At the RPBE//rev-vdW-DF2 level, the reaction SiHBr* → SiH* + Br* on Si-terminated tetragonal WSi2(112) (remark: not checked against measurements; the surface itself rearranges) shows a reaction energy for separately adsorbed reactants and products of -0.35 eV.
According to ωB97M-V/SMD//B3LYP-D4 with no outer waters, [Cu(C4H5O6)(H2O)5]⁺(aq) (octahedral, doublet, ligand bound by 1 carboxyl O, protonated at alcohol O ×2 and carboxyl O; ligand, in any protonation state: L-tartrate) has an IAO-derived charge on the copper atom of 1.45 e, an intrinsic atomic orbital charge on the L-tartrate ligand of -0.69 e, an average intrinsic atomic orbital (IAO) charge per coordinated water molecule of 0.05 e, a q_IAO(most positive H) of 0.440 e and a Cu spin population of 0.79.
At the r2SCAN level, an O atom (bonded to 1 Ga and 3 Zn; 3.18 Å from the defect) at an O vacancy holding one H (charge -1; as H on metal; the missing O was bonded to 1 In and 3 Zn; nearest metals Ga at 1.5 Å, In at 1.8 Å, Zn at 2.5 Å, Zn at 2.6 Å and Zn at 3.3 Å) in amorphous InGaZnO_x (In/Ga/Zn molar ratio 1/1/4) (remark: such values missed their lab check; a learned potential made the glass; metals trap two of the electrons, and in HSE06 such forms are almost never as stable as charge +1) shows a ¹⁷O quadrupolar coupling constant C_Q of -2.56 MHz and an electric-field-gradient (EFG) asymmetry η of 0.79.
According to PBE0-D3(BJ), the gas-phase reaction GeF2Cl2 → GeF2Cl + Cl has a BDE at 298 K of 377.9 kJ/mol and a ΔS(298 K, 1 bar) for the reaction of 146 J/(mol K).
According to r2SCAN, an O atom (bonded to 2 Ga and 1 Zn at 1.83 to 2.09 Å) in amorphous InGaZnO4 of low density (5.53 g/cm³) (defect-free, quenched sample 3) (remark: such values missed their lab check; a learned potential made the glass) has a ¹⁷O quadrupolar coupling constant C_Q of 4.00 MHz and an electric-field-gradient (EFG) asymmetry η of 0.70.
At the r2SCAN+rVV10 on rev-vdW-DF2 geometries level, an ordered monolayer of the amine C4H11N (R-NH2 → RNH2*, R = butyl) on bare W(110) substrate (packing density 4.72 molecules/nm², 1 per supercell) (remark: not checked against measurements) shows a ΔE_rxn per molecule (vs uncoated surface + gas, negative if favourable) of -1.41 eV and a work function of the surface without the monolayer of 5.02 eV.
According to B2GP-PLYP-D3(BJ)//ωB97X-D3(BJ), polar dissociation of CF2ClCF2Cl(g) to CF2Cl⁺ + CF2Cl⁻ by electron collision (parent molecule: 1,2-dichlorotetrafluoroethane) (remark: not checked against measurements) has a thermochemical threshold at 0 K of 10.22 eV.
According to transition-state theory on CCSD(T)//PBE0-D3(BJ), the gas-phase reaction SiH3(OEt) → SiH4 + MeCHO (remark: not checked against measurements) has a log10(k∞/s⁻¹) at 200 °C of -20.2, a log10(k∞/s⁻¹) at 300 °C of -14.4 and a log10(k∞/s⁻¹) at 400 °C of -10.2.
At the r2SCAN with HSE06 band edges level, Cr on La's site in hexagonal La2O3 (space group P-3m1) (remark: a charge may not be stable; such peaks were too low in GaN; this method missed its lab check on levels) shows a peak emission energy Eem for hole capture at charge 0 (if radiative) of 1.77 eV.
At the r2SCAN+rVV10 level, a free-standing (001) slab of polar orthorhombic (Pca21) HfO2 with 6 cation layers (polarization along c, 1×2 surface cell, positive and negative polar surfaces bearing 2 OH⁻ and 2 H⁺ respectively, Ba-doped (1 on Hf sites, with 1 O vacancy, per 52 Å² cell), dopants in the surface cation layer on the negative side) (remark: not checked against measurements) shows a solution energy (taking up rock-salt BaO and giving off monoclinic HfO2) of -2.253 eV per Ba.
At the LDA level, the midpoint geometry between the AbA-BcB and AbA-CaC stacking orders of R-type bilayer MoSe2 (+4% equibiaxial strain, bottom-up stacking notation, uppercase anions) (remark: not checked against measurements) shows a stacking energy relative to AbA BcB of 24.92 meV per unit cell and a vertical separation between the closest atomic planes of neighboring layers of 3.091 Å.
At the PBEsol level, the band of the skeletal bend at N bonded to two C and Hf (mixed with the torsion of CH3 bonded to N; Hf-N stretch of N bonded to two C and Hf; one mode per cell) at the reacting site after the step O-Hf(C5H5)(NMe2)2* → O-HfH(C5H5)(NMe2)* + MeN=CH2 (earlier: HfCp(NMe2)3 binds at O-H and loses NMe2 as HNMe2) on α-cristobalite SiO2(101) with a single-silanol density of 4.9 nm⁻² (1.6 nm² surface cell) (remark: such values missed their lab check in r2SCAN+rVV10; the product may have lower forms) shows a harmonic frequency ω of 320 cm^-1.